When a neutral Er monovacancy (V_Er) in ErCoSi₂ in Cmcm, no. 63 (μ_Er at the Er-rich limit) is calculated with DFT (r2SCAN), the formation energy before relaxation is 4.81 eV and the ΔM_tot (excluding 4f moments) is 0.0 μB. When Si on Al's site next to interstitial N in wurtzite AlN in P63mc is calculated with hybrid DFT (HSE06), the total magnetisation (charge state +2) is 2 μB, the total magnetisation (charge state +1) is 1 μB and the total magnetisation (charge state 0) is 0 μB. When a Sc monovacancy (V_Sc) in SrAgScTe₃ in Pnma, no. 62 is calculated with r²SCAN+rVV10 with HSE06 band edges (remark: further charges may be stable), the unpaired electron number in the q = +1 state is 0.00, the unpaired electron number in the q = -2 state is 1 and the unpaired electron number in the q = -3 state is 0.00. When a substitutional C impurity at the O site (C_O) in Au(SeO₃)Cl in P1̄, no. 2 (site multiplicity 2, Wyckoff letter i, coordinates 0.09, 0.0, 0.68) is calculated with r²SCAN+rVV10 with HSE06 band edges, the unpaired electron number in the q = +2 state is 0.00, the unpaired electron number in the q = +1 state is 1 and the unpaired electron number in the q = 0 state is 0.00. We ran r²SCAN with HSE06 band edges on H at an interstitial site (Hᵢ) in strontium metaborate in Pbcn, no. 60 (at the defect's most favorable μ limit) and found that its formation energy with the Fermi level at midgap is 1.46 eV. When the Si-Sn pair (Siᵢ–Sn_Si) in diamond cubic elemental silicon in Fd3̄m, no. 227 is calculated with hybrid DFT (HSE06), the total magnetisation (charge state +2) is 0 μB, the total magnetisation (charge state 0) is 0 μB and the total magnetisation (charge state -1) is 1 μB. When the (010) surface of α-zinc metaphosphate in C2/c, no. 15 (terminated by 2 O over Zn, from the bulk band edges) is calculated with hybrid DFT (HSE06), the CBM depth below vacuum is 4.1 eV. When a substitutional N impurity at the Ge site (N_Ge) in ordered Sr₀.₅Ca₁.₅Ge in Pmc2₁, no. 26 (Wyckoff site 2b, x = 0.5, y = 0.15, z = 0.28) is calculated with r²SCAN with HSE06 band edges, the unpaired electron number in the q = +1 state is 0.00 and the unpaired electron number in the q = 0 state is 1. When the (001) surface of double perovskite Sr₂NiUO₆ (terminated by 2 O over NiU, from the bulk band edges) is calculated with hybrid DFT (HSE06), the CBM depth below vacuum is 1.7 eV. We ran hybrid DFT (HSE06) on C on O's site in Ag2Mo2O7 in P-1 (site 2i at 0.14 0.75 0.84) and found that its (4+/+) charge transition level above the VBM is 1.45 eV, its (4+/+) charge transition level below the CBM is 1.63 eV, its (−/2−) charge transition level above the VBM is 2.05 eV and its (−/2−) charge transition level below the CBM is 1.04 eV. When the (112̄0) surface of wurtzite zinc monoxide (terminated by ZnO over ZnO) is calculated with DFT (r2SCAN), the surface energy σ is 1.2 J/m2. We ran r²SCAN+rVV10 on BaSrNiCu in R3m, no. 160 and found that its V/N is 31 Å³ per atom.